Calculations on the point defect Sc_i in wolframite-type scandium niobate with r2SCAN with HSE06 band edges yield an unpaired-spin count for q = +3 of 0.00, an unpaired-spin count for q = +2 of 1, an unpaired-spin count for q = +1 of 2, an unpaired-spin count for q = 0 of 1 and an unpaired-spin count for q = -1 of 0.00.

With r2SCAN+rVV10 with HSE06 band edges, we obtain for the point defect As_Al in orthorhombic AlSr3As3 (space group Cmce, No. 64) an unpaired-spin count for q = +2 of 0.00, an unpaired-spin count for q = +1 of 1, an unpaired-spin count for q = 0 of 0.00, an unpaired-spin count for q = -1 of 1 and an unpaired-spin count for q = -2 of 0.00.